First-principles data

crystal  space group  system  theory  result
Sc$_2$PSe  P4/mmm, No. 123  in the unit cell of Sc$_2$AsSe  r2SCAN  resistivity–mean free path product in the basal plane 15.34 10⁻¹⁶ Ω m²; ρ$_{0λ}$ along c 15.67 10⁻¹⁶ Ω m²
Zr$_3$Au  P4/mmm, No. 123  in the unit cell of Nb$_3$Au  r2SCAN  resistivity–mean free path product in the basal plane 6.485 10⁻¹⁶ Ω m²; ρ$_{0λ}$ along c 9.721 10⁻¹⁶ Ω m²
BeAu$_2$  I4/mmm, No. 139  -  SCAN+rVV10  resistivity–mean free path product in the basal plane 8.437 10⁻¹⁶ Ω m²; ρ$_{0λ}$ along c 8.218 10⁻¹⁶ Ω m²
Au  Fm-3m  -0.75% uniaxial strain along [111]  PBEsol  resistivity–mean free path product in the basal plane 8.290 10⁻¹⁶ Ω m²; ρ$_{0λ}$ along c 8.389 10⁻¹⁶ Ω m²; E$_{strain}$ 0.079 meV per atom; axial stress under uniaxial loading (tensile positive) -0.431 GPa
SrPtCu  P-6m2  -  r2SCAN  resistivity–mean free path product in the basal plane 13.11 10⁻¹⁶ Ω m²; ρ$_{0λ}$ along c 39.76 10⁻¹⁶ Ω m²
ZrAgAl  I4mm, No. 107  -  r2SCAN+D3(BJ)-ATM  resistivity–mean free path product in the basal plane 14.54 10⁻¹⁶ Ω m²; ρ$_{0λ}$ along c 19.96 10⁻¹⁶ Ω m²
NbAuAl$_2$  P4/mmm, No. 123  -  r2SCAN  resistivity–mean free path product in the basal plane 17.10 10⁻¹⁶ Ω m²; ρ$_{0λ}$ along c 12.87 10⁻¹⁶ Ω m²
HfMgAl$_2$  P4/mmm, No. 123  in the unit cell of HfZnAl$_2$  r2SCAN  resistivity–mean free path product in the basal plane 15.19 10⁻¹⁶ Ω m²; ρ$_{0λ}$ along c 15.24 10⁻¹⁶ Ω m²
Hf$_2$Te  I4/mmm, No. 139  in the unit cell of Ti$_2$Te  PBEsol  resistivity–mean free path product in the basal plane 10.83 10⁻¹⁶ Ω m²; ρ$_{0λ}$ along c 7.910 10⁻¹⁶ Ω m²
Zr$_2$InC  R3m, No. 160  in the unit cell of Nb$_2$InC  r2SCAN  resistivity–mean free path product in the basal plane 14.74 10⁻¹⁶ Ω m²; ρ$_{0λ}$ along c 123.9 10⁻¹⁶ Ω m²
Ag2LaAs2  P-3m1  -  PBEsol  resistivity–mean free path product in the basal plane 15.03 10⁻¹⁶ Ω m²; ρ$_{0λ}$ along c 13.60 10⁻¹⁶ Ω m²; Poisson's ratio (Voigt–Reuss–Hill average) 0.379; aggregate compressional wave velocity V$_P$ 3.828 km s⁻¹; transverse acoustic velocity v$_T$ in polycrystalline form 1.688 km s⁻¹; Debye temperature from elastic constants 201.3 K
Zr2Hf3Ir  R-3m  -  PBEsol  resistivity–mean free path product in the basal plane 16.08 10⁻¹⁶ Ω m²; ρ$_{0λ}$ along c 11.51 10⁻¹⁶ Ω m²; Poisson's ratio (Voigt–Reuss–Hill average) 0.306; aggregate compressional wave velocity V$_P$ 4.194 km s⁻¹; transverse acoustic velocity v$_T$ in polycrystalline form 2.219 km s⁻¹; Debye temperature from elastic constants 269.2 K
Pt$_2$Sn  I4/mmm, No. 139  -  PBEsol  resistivity–mean free path product in the basal plane 10.76 10⁻¹⁶ Ω m²; ρ$_{0λ}$ along c 7.702 10⁻¹⁶ Ω m²
VP  P-6m2, No. 187  -  PBEsol  resistivity–mean free path product in the basal plane 38.25 10⁻¹⁶ Ω m²; ρ$_{0λ}$ along c 19.22 10⁻¹⁶ Ω m²; energy relative to the NiAs-type phase 13.59 meV per atom
BaPdAgCd  R3m, No. 160  in the unit cell of BaPdAgIn  PBEsol  resistivity–mean free path product in the basal plane 14.13 10⁻¹⁶ Ω m²; ρ$_{0λ}$ along c 28.39 10⁻¹⁶ Ω m²
MgAu$_2$Al  P4/mmm, No. 123  -  r2SCAN  resistivity–mean free path product in the basal plane 9.094 10⁻¹⁶ Ω m²; ρ$_{0λ}$ along c 13.24 10⁻¹⁶ Ω m²
Ru$_2$GeAl  P4/mmm, No. 123  in the unit cell of Ru$_2$GeSn  PBEsol  resistivity–mean free path product in the basal plane 8.438 10⁻¹⁶ Ω m²; ρ$_{0λ}$ along c 9.801 10⁻¹⁶ Ω m²
MgAg2Sn  P4/mmm  -  PBEsol  resistivity–mean free path product in the basal plane 10.84 10⁻¹⁶ Ω m²; ρ$_{0λ}$ along c 9.414 10⁻¹⁶ Ω m²; Poisson's ratio (Voigt–Reuss–Hill average) 0.367; aggregate compressional wave velocity V$_P$ 3.757 km s⁻¹; transverse acoustic velocity v$_T$ in polycrystalline form 1.724 km s⁻¹; Debye temperature from elastic constants 217.0 K
HfZrCuZn  P4mm  on the lattice of HfZrPdZn  r2SCAN  resistivity–mean free path product in the basal plane 11.83 10⁻¹⁶ Ω m²; ρ$_{0λ}$ along c 14.66 10⁻¹⁶ Ω m²
B2 RuAl  Pm-3m  -3% uniaxial strain along [111]  vdW-DF-cx  resistivity–mean free path product in the basal plane 5.578 10⁻¹⁶ Ω m²; ρ$_{0λ}$ along c 5.457 10⁻¹⁶ Ω m²; E$_{strain}$ 14.16 meV per atom; axial stress under uniaxial loading (tensile positive) -11.85 GPa
AlCu$_3$  P4/mmm, No. 123  -  r2SCAN  resistivity–mean free path product in the basal plane 7.054 10⁻¹⁶ Ω m²; ρ$_{0λ}$ along c 7.364 10⁻¹⁶ Ω m²
ZrSi$_2$  I4/mmm, No. 139  -  PBEsol  resistivity–mean free path product in the basal plane 7.575 10⁻¹⁶ Ω m²; ρ$_{0λ}$ along c 7.951 10⁻¹⁶ Ω m²; energy relative to the Cmcm phase 270.4 meV per atom
TiNbGe  P4/nmm, No. 129  -  PBEsol  resistivity–mean free path product in the basal plane 9.988 10⁻¹⁶ Ω m²; energy relative to the P-62m phase 56.01 meV per atom; Poisson's ratio (Voigt–Reuss–Hill average) 0.304; aggregate compressional wave velocity V$_P$ 6.061 km s⁻¹; transverse acoustic velocity v$_T$ in polycrystalline form 3.214 km s⁻¹; Debye temperature from elastic constants 424.6 K
SrPtSb  P-6m2  -  r2SCAN  resistivity–mean free path product in the basal plane 13.67 10⁻¹⁶ Ω m²; ρ$_{0λ}$ along c 27.71 10⁻¹⁶ Ω m²